Computed values

GGA-PBE predicts that Al₃Pt₂ in R3̄m, No. 166 has a density of 9.882 g cm⁻³, a mean NN distance of 2.582 Å, a unit cell dimension a of 2.937 Å, a c-axis lattice parameter of 31.79 Å and a Pt-site bond length averaged over the 12 nearest neighbours of 2.838 Å. In experiments on Al3Pt2 (phase not stated), the density is 9.862 g/cm³ (phase stable below 1794 K, X-ray).